DFT results

## triclinic C2H14F4N2O2V (P-1, #2)
r2SCAN+U+rVV10 results
V_zz at the V nucleus: 3.52 ×10²¹ V/m²
asymmetry parameter η of the V EFG tensor: 0.06
magnitude of C_Q(V): 4.42 MHz
highest NQR transition frequency for V: 0.947 MHz

## LaIn2Ge2 (P-3m1)
DFT (r2SCAN) results
unscreened Drude plasma frequency ħω_p: 3.62 eV
lowest principal unscreened plasma frequency: 1.52 eV
lowest volume plasmon energy E_p: 13.21 eV
absorptance averaged over the solar spectrum in the opaque limit: 45 %
VLT (10 nm film): 19 %
width of the hyperbolic region: 0.00 eV

## RaTa2V2O11 (R-3m)
r2SCAN+SOC results
hole-band spin splitting: 0.00 meV
valence-band spin-splitting constant: 0.00 eV Å
conduction-band spin splitting Δ_c: 0.00 meV
conduction-band spin-splitting coefficient α: 0.00 eV Å

## SrRhPtGe2 (P4/nmm)
DFT (r2SCAN) results
R at λ = 450 nm: 46 %
R at λ = 550 nm: 62 %
R at λ = 633 nm: 65 %
R at λ = 650 nm: 65 %